DFT results

MACE-MPA-0 (machine-learned potential) predicts that Ru3IrO8 [P2/m] has a bulk modulus B0 of 238 GPa.
r²SCAN+D4 predicts that tetragonal Bi2O2Se (bismuth oxyselenide) [I4/mmm, tetragonal] has a computed direct gap Eg,dir of 1.832 eV.
r²SCAN+D3(BJ) gives rhombohedral PI3 (phosphorus triiodide) [R-3, rhombohedral] (at 8 GPa) a unit cell dimension a of 6.521 Å, a unit cell dimension c of 18.19 Å, a mass density of 6.124 g/cm^3 and a volume change of -29.52 %. Experimentally, PI3 (hexagonal, P63) at ambient pressure has a density of 4.18 g/cm³ (X-ray density).
PBE+U gives ScMn2O5 [Cmcm] a ΔEf of -2.52 eV atom⁻¹.
PET-OMAD-S (machine-learned potential) predicts that hexagonal ordered Pd2Ge0.5Si0.5 [P-6, hexagonal] has a second-order elastic constant C44 of 75.76 GPa.
HSE06@PBE predicts that monoclinic In2Al2BAs5 [Cm, monoclinic] (-3% biaxial strain in the (001) plane, other dimensions held) has a computed band gap Eg of 1.11 eV.
WC predicts that a 2D sheet of As2Te3 (arsenic telluride) (+4.8% biaxial strain in its plane) (remark: doubtful: the gap is so narrow that the bands may be inverted) has an average electron effective mass of 0.11 m₀.
DFT-PBE predicts that WMoN2 [P63/mmc] (+2% uniaxial strain along [1-100]) has a computed band gap Eg of 0.00 eV.
MS2 gives hexagonal Ba2Ag2PBi [P-6m2, hexagonal] (remark: doubtful) a density of states within about 0.2 eV of the Fermi energy of 0.071 states/eV per atom.
DFT-PBEsol gives rhombohedral Li8PbO6 (octalithium plumbate) [R-3, rhombohedral] (-0.8% uniaxial strain along [0001]) a mean transverse strain ε_trans of 0.187 %.
PET-OMat-S (machine-learned potential) predicts that CdMg2CuO4 [Pm] has a lowest optical-branch frequency at the BZ center (negative for an imaginary mode) of 72.54 1/cm.
RPBE predicts that cubic Ag (silver) [Fm-3m, cubic] has a bulk modulus B0 of 74 GPa. Measurements on it find a bulk modulus of 100 GPa (fcc, commercial purity).
DFT-r2SCAN predicts that trigonal Zr4Al2CN [P-31m, trigonal] (remark: doubtful: it includes the strain energy of another functional's geometry) has a ΔE relative to the P-3m1 configuration of -19.51 meV/atom.
PBE+D3(BJ) gives NbSSe [R3m] (+1.6% biaxial strain in the (0001) plane, other dimensions held) a density of states within about 0.2 eV of the Fermi energy of 0.938 states/eV per atom, a mean Fermi speed of 2.193 10⁵ m/s, an E_strained − E_unstrained of 6.439 meV/atom and an average in-plane stress (tensile positive) of 3.347 GPa.
PBE+D3(BJ) gives 1T-PtSSe (+2.4% biaxial strain in the (0001) plane) (remark: doubtful) a density of states within about 0.2 eV of the Fermi energy of 0.161 states/eV per atom.
r²SCAN+D3(BJ) gives rhombohedral InSbSe3 [R3m, rhombohedral] (+1.5% biaxial strain in the (0001) plane) a mean atomic volume of 26.6 Å3/atom.
CHGNet 0.3.0+D3(BJ) (machine-learned potential) predicts that cubic perovskite cesium lead fluoride (+0.5% uniaxial strain along [001]) has an E_strained − E_unstrained of 0.139 meV/atom and a σ (uniaxial, tension positive) of 0.352 GPa.
DFT-PBEsol gives tetragonal Sr2MnFeO6 [P4/mmm, tetragonal] (+1.5% biaxial strain in the (001) plane, other dimensions held) an average distance from each atom to its closest neighbor of 2.068 Å, a smallest first-neighbour distance of oxygen of 1.889 Å and a first-shell O bond distance (max.) of 1.925 Å.
DFT-PBE gives hexagonal Hf3C2 [P6_3/mmc, hexagonal] (at 8 GPa) a density of states within about 0.2 eV of the Fermi energy of 0.221 states/eV per atom.
TASK predicts that B3Sb2As [Imm2] (-0.75% biaxial strain in the (001) plane) has an average electron effective mass of 0.28 m₀.
DFT-PBEsol predicts that rhombohedral ordered Sc0.6Al0.4N [R-3m, rhombohedral] has a mean atomic volume of 10.0 Å3/atom.
r²SCAN+rVV10 predicts that trigonal ordered WS0.5Se1.5 [P3m1, trigonal] (-0.75% uniaxial strain along [1-100]) has an E_strained − E_unstrained of 0.748 meV/atom and a σ (uniaxial, tension positive) of -1.567 GPa.
DFT-PBE predicts that monoclinic ordered Ge0.25Si0.75 [P2/m, monoclinic] (+0.5% uniaxial strain along [100]) (remark: doubtful: the gap is so narrow that the bands may be inverted) has a harmonic average of the effective mass of holes over crystal directions of 0.202 m₀.
PET-OMAD-S+D3(BJ) (machine-learned potential) gives willemite-II Si3N4 [I-43d] (-4.5% biaxial strain in the (110) plane) an E_strained − E_unstrained of 71.11 meV/atom and an average in-plane stress (tensile positive) of -28.60 GPa.